DFT results

compound & system & functional & remark & common logarithm of k_des in s⁻¹ for the molecularly adsorbed species leaving intact at 150 °C & common logarithm of k_des in s⁻¹ for the molecularly adsorbed species leaving intact at 250 °C & common logarithm of k_des in s⁻¹ for the molecularly adsorbed species leaving intact at 350 °C & common logarithm of k_des in s⁻¹ for the molecularly adsorbed species leaving intact at 450 °C \\
\hline
amorphous HfO2 with 6.7 OH per nm², carrying the product of O-H* + CoCp2 → O-Co(C5H5)* + CpH & H2 adsorbed, 1.19 nm² cell & transition-state theory on rev-vdW-DF2//r²SCAN+rVV10 & not checked against measurements; one patch of a glass that a learned potential made; the precursor's own reaction is doubtful; the reference surface relaxed to a lower form & 12.8 & 12.7 & 12.7 & 12.6 \\